compound, symmetry, system, functional, remark, ionization energy [eV]
TaMo3ReS10, "Cm, No. 8", "atomically thin sheet, 2L", vdW-DF-cx, doubtful, 5.06